r2SCAN gives tetragonal HgV₄O₈ (I4/m) a calculated band gap of 0.00 eV.

r2SCAN+U+rVV10 gives LiCrPO4 (Fdd2) a formation energy of -2.39 eV per atom.

r2SCAN+rVV10 predicts that Ti2RuCuP2 (P-4m2) has a formation energy of -0.87 eV per atom.

r2SCAN predicts that trigonal MgMn₅As₄ (P3̄m1) has a density of 5.21 g/cm³ and a cohesive energy of 3.41 eV/atom.

r2SCAN gives cubic LiFeAlSi (F4̄3m) a shear modulus of 63 GPa and a Young's modulus of 158 GPa.

r2SCAN predicts that tetragonal Cr₃Ni (P4/mmm) has a largest atomic moment of 2.77 μB, a magnetisation of 0.92 T, a size of the spin polarisation at Fermi level of 69 % and a lead of parallel spins over the best other order of -289 meV per magnetic atom.

HSE06 predicts that rhombohedral MnF (R3̄m) has a largest atomic moment of 4.10 μB, a magnetisation of 0.00 T and a lead of parallel spins over the best other order of -196 meV per magnetic atom.

PBE predicts that orthorhombic ThI₂Cl₂ (I2₁2₁2₁) has a formation energy of -1.68 eV per atom.

r2SCAN gives monoclinic BaSrTiO₄ (C2/m) a formation energy of -3.27 eV per atom. Measurements on BaSrTiO4 (phase not stated) find a formation enthalpy of -3.37 eV/atom.

HSEsol gives tetragonal TlS (I4/mcm) a calculated band gap of 1.16 eV. Experiment gives it a band gap of 0.9 eV.

r2SCAN+rVV10 predicts that rhombohedral ordered Sn₀.₅Ge₀.₅Se₀.₅S₀.₅ (R3m) has a volume of 24.0 Å³ per atom.

r2SCAN predicts that ThSbN (Cmcm) has a volume of 23.3 Å³ per atom.